DFT results

At the PBE0 level, tetragonal CdZnSi2As4 [I-4] (+2% (100) biaxial strain, out-of-plane dimension fixed) shows a calculated energy gap of 2.03 eV. According to hybrid DFT (HSE06), rhombohedral RbCrF6 [R-3] (remark: doubtful) has a calculated energy gap of 2.93 eV. At the hybrid DFT (HSE06) level, tetragonal CdZnSn2As4 [I-4] (under 3 GPa pressure) shows a calculated energy gap of 0.69 eV. According to WC, BeCu2GeSe4 [I-42m] has a calculated energy gap of 0.00 eV. At the hybrid DFT (HSE06) level, ZnAl2O4 spinel [Fd-3m] (ε_biax = -1% in the (110) plane) shows a calculated energy gap of 6.03 eV. According to r²SCAN+rVV10, AlHfZn [I4mm] (on the lattice of MgHfZn) has a calculated energy gap of 0.00 eV. At the hybrid DFT (HSE06) level, orthorhombic Hf4Ti4BiAsSb2 [Amm2] shows a calculated energy gap of 0.00 eV. According to hybrid DFT (HSE06), tetragonal GaNbO4 [I-4m2] (in the unit cell of AlNbO4) has a calculated energy gap of 3.23 eV. According to hybrid DFT (HSE06), tetragonal SrCdF4 [I41/a] (in the unit cell of SrZnF4) has a calculated energy gap of 6.55 eV. According to DFT (r2SCAN), monoclinic BaSrHf3O8 [Cm] has a calculated energy gap of 4.73 eV. According to GW (G₀W₀@r²SCAN), hexagonal NaAlAsH [P63mc] has a calculated energy gap of 3.24 eV. According to r²SCAN+rVV10, trigonal Pt3Se4Te2 [P-3m1] has a calculated energy gap of 0.00 eV.